Simulation summary

crystal, symmetry, theory, result
C26H24Cl2N8NiO10S2, P-1, r2SCAN+rVV10, conduction-band effective mass along the [1−10] axis 2.8 m_0
TlPuS2, R-3m, r2SCAN+rVV10, number of electrons in occupied 3p states per S atom 4.5; S 3p-band center vs. VBM (occupied states) -3.25 eV